Simulation summary

monoclinic HfO2 in P21/c, Se on O's site, on the O site with 3 Hf neighbours at a mean 2.08 Å, net spin 0 μB at charge +4 and 1 μB at charge +3, in a metastable form at charge +4 by HSE06 (remark: it has rearranged away from the named sites; one charge is never the lowest (negative U); the host also self-traps holes; such energies were too low in their lab check) => vertical optical transition energy for hole ionization at q = +4 3.67 eV